Simulation summary

Calculations on AgAu5Zn8 (space group I-4) with r2SCAN yield an interband ε2 (3 eV) of 7.8 and an interband ε2 (5 eV) of 3.5. With r2SCAN, we obtain for Mg$_5$LaGe$_2$ (space group Immm, orthorhombic) a states at the Fermi level per eV per atom of its element (La 5d) of 0.96, a states at the Fermi level per eV per atom of its element (La 4f) of 0.069, a states at the Fermi level per eV per atom of its element (Ge 4s) of 0.043 and a states at the Fermi level per eV per atom of its element (Ge 4p) of 0.12. Calculations on Zn$_3$AuBa (space group I4mm, tetragonal) with r2SCAN yield a width of hyperbolic range of 0.00 eV and a mean interband ε2 from 800 to 2500 nm of 43. Calculations on antimony-121 Mössbauer spectra of SnNi$_6$Sb (space group P4/mmm, tetragonal) with r2SCAN yield an isomer shift against InSb (Sb) of 2.97 mm/s, a quadrupole coupling (Sb) of -0.22 mm/s, a field gradient Vzz (Sb) of 0.51 ×10²¹ V/m² and a field gradient's asymmetry (Sb) of 0.00. With r2SCAN, we obtain for ReUB$_4$ (space group Pbam, orthorhombic) a bulk modulus of 252 GPa. With r2SCAN, we obtain for Al$_3$FeSc$_2$ (space group R$\bar{3}$m, rhombohedral) an absorption of a small sphere in water (400 to 700 nm) of 17 μm²/μm³ and an absorption of a small sphere in water (700 to 1350 nm) of 6.5 μm²/μm³. Calculations on SnPdCu$_2$S$_4$ (space group I$\bar{4}$2m, tetragonal) with r2SCAN yield a mean Bader charge (Cu) of 0.59 e, a mean Bader charge (Pd) of 0.28 e, a mean Bader charge (Sn) of 1.46 e and a mean Bader charge (S) of -0.73 e. Calculations on Ti2Ni2In (space group P42/mnm) with r2SCAN yield a states at the Fermi level per eV per atom of its element (Ti 3d) of 0.87, a states at the Fermi level per eV per atom of its element (Ni 3d) of 0.33, a states at the Fermi level per eV per atom of its element (In 5s) of 0.020 and a states at the Fermi level per eV per atom of its element (In 5p) of 0.30. With r2SCAN, we obtain for zinc-blende manganese(II) sulfide a mean spins with what they induce (Mn) of 4.76 μB. With r2SCAN, we obtain for antimony-121 Mössbauer spectra of CuPd$_4$LaSb$_2$ (space group R$\bar{3}$m, rhombohedral) an isomer shift against InSb (Sb) of 1.77 mm/s, a quadrupole coupling (Sb) of 1.23 mm/s, a field gradient Vzz (Sb) of -2.80 ×10²¹ V/m² and a field gradient's asymmetry (Sb) of 0.00. Calculations on Sc3Ru3As2P (space group P-62m) with r2SCAN yield a permittivity at 633 nm (ε1) of 11 and a permittivity at 633 nm (ε2) of 20. With r2SCAN, we obtain for RhCo$_3$Mn$_4$ (space group I4/mmm, tetragonal) a calculated band gap of 0.00 eV.